First-principles data

formula & symmetry & case & theory & remark & result & experiment \\
\hline
HfZr2TiS8 & Pm & 2D slab, 2 layers & rVV10 & - & cleaving energy 0.4 J/m² & - \\
Hg2SnSiAs4 & I-4 & Al_Hg defect (site 2 of 2), 1 in 8 & HSE06 & doubtful: it includes the strain energy of another functional's geometry & ΔE_sub -0.1 eV & - \\
K2TiO3 & Cmcm & Hf substituting for Ti, 1 in 6 & B3LYP & doubtful: the cell isn't fully relaxed & computed largest energy gap near the Fermi level 5.537 eV; computed energy separation between the highest filled and lowest empty states 5.537 eV & - \\
LaCoN3 & C2/m & F_i⁰ defect, 30-atom cell & r2SCAN+rVV10 & - & total spin magnetic moment of the cell 1 μ_B; largest single-site spin moment (m_max) 0.275 μ_B & - \\
Y3Co2Ni & P4/mmm & - & r2SCAN & - & average DOS within approximately ±0.2 eV of the Fermi level 0.413 states/eV per atom; DOS spin polarization near E_F 31.98 %; largest single-site spin moment (m_max) 1.334 μ_B & - \\
CaCrMnP2 & I-4m2 & - & MS-B86bl & - & average DOS within approximately ±0.4 eV of the Fermi level 0.447 states/eV per atom; DOS spin polarization near E_F -5.02 %; largest single-site spin moment (m_max) 1.817 μ_B & - \\
AgNiSO4F & P-1 & neutral Ni-on-S antisite, 32-atom cell & MS-PBEl & - & total spin magnetic moment of the cell 2 μ_B; largest single-site spin moment (m_max) 1.692 μ_B & - \\
Co3Ga2SnGe & C2/c & - & PBEsol & doubtful: it relaxed to a cell whose proportions differ from the given one's by over 8% & net magnetic moment μ 0.1 μ_B/atom & - \\
CaMg2AsSb & P3m1 & V_Sb⁰ defect, 45-atom cell, from the pure elements & rMS-RPBEl & doubtful & ΔE_f 3.0 eV & - \\
SnGe12Si3 & P3m1 & Sn_Ge⁰ defect (site 3 of 12), 64-atom cell, from the pure elements & PBEsol & - & ΔE_f 0.2 eV & - \\
Hg2Zn5S6Se & P1 & - & DD-RSH-CAM & - & computed largest energy gap near the Fermi level 2.205 eV; computed energy separation between the highest filled and lowest empty states 2.205 eV & - \\
InGaSTe & R3m & 2D slab, 3 layers & r2SCAN+D3(BJ)-ATM+SOC & - & computed energy band gap 0.6 eV & - \\
RaAg2SnS4(010) surface & I222 & 7.2 Å film & HSE12s & - & E_vac − E_VBM 6.6 eV & - \\
LiSrBi(100) surface & P4/nmm & 12.0 Å film & PBEsol & - & electron affinity 3.2 eV & - \\
Si5CGe4 & I-4 & B substituting for Si (next to 1 C), 1 in 15 & r2SCAN & - & cell length a 8.276 Å; c 5.255 Å; average distance from the dopant site to its nearest neighbor 1.677 Å; volumetric strain based on volume per atom -2.537 % & - \\
ThSi2-type USi2(100) surface & - & 3.8 Å film & BEEF-vdW & - & vacuum work function 3.7 eV & USi2 (phase not stated): work function = 3 eV (thermionic emission) \\
Sr2RhNi3Sb4 & C222 & Co substituting for Ni (4-fold site), 1 in 9 & r2SCAN & - & average DOS within approximately ±0.4 eV of the Fermi level 0.557 states/eV per atom; DOS spin polarization near E_F -2.18 %; total spin magnetic moment of the cell 2.077 μ_B; largest single-site spin moment (m_max) 1.679 μ_B & - \\
ZrS2 & Fd-3m & (001) surface, 5.1 Å film & HISS & - & computed energy band gap 2.6 eV & bulk ZrS2 (phase not stated): band gap = 1.68 eV (indirect) \\
NbCoGe(11-20) surface & P63mc & 6.0 Å film & r2SCAN & - & surface formation energy 2.4 J/m² & - \\
PtCu3 & Pm-3m & Ru_Pt defect, 1 in 8 & HSE06 & doubtful: it includes the strain energy of another functional's geometry & ΔE_sub 2.2 eV & - \\
Ba2Y2Ge2O(100) surface & I4/mmm & 4.6 Å film & HISS & doubtful: it includes the strain energy of another functional's geometry & surface formation energy 0.8 J/m² & - \\
HfTiN2 & I41/amd & - & LDA & - & average DOS within approximately ±0.2 eV of the Fermi level 0.365 states/eV per atom & - \\
Fe10Si & C2/m & (100) surface, 14.9 Å film & PBEsol & - & computed energy band gap 0.0 eV & - \\
V3SnO8 & P1 & Cr_V defect (site 3 of 3), 1 in 9 & r2SCAN+rVV10 & - & computed energy separation between the highest filled and lowest empty states 0.605 eV & - \\
Fe2Co3Ge & P-3m1 & Co_Fe⁰ defect, 36-atom cell, from the pure elements & PBEsol & doubtful & ΔE_f 0.2 eV & - \\
Ag2S3(100) surface & Fdd2 & 12.0 Å film & PBEsol & - & E_vac − E_VBM 5.4 eV & - \\
Co3AsO8 & R-3m & As_i⁰ defect, 48-atom cell & HSE06 & - & total spin magnetic moment of the cell 7 μ_B; largest single-site spin moment (m_max) 2.539 μ_B & - \\
PbRuTeO6 & P312 & - & PBEsol & - & computed energy band gap 0.0 eV & - \\
MgTiPd & P4/nmm & Nb substituting for Ti, 1 in 8 & MACE-MPA-0 (machine-learned potential) & doubtful: it relaxed to a cell whose proportions differ from the given one's by over 8% & ΔE_sub 0.5 eV & - \\
La6Rh10Pt2Ga3As9 & C2 & close pair & r2SCAN & - & shortest Pt···Pt pair distance d_min 3.660 Å & - \\
Zr2NbCN2 & I4/mmm & - & HSE06 & - & average DOS within approximately ±0.4 eV of the Fermi level 0.265 states/eV per atom & - \\
TiAgIn(100) surface & C2/m & 21.4 Å film & HSE12 & - & average DOS within approximately ±0.2 eV of the Fermi level 0.268 states/eV per atom; DOS spin polarization near E_F -21.47 %; largest single-site spin moment (m_max) 1.526 μ_B & - \\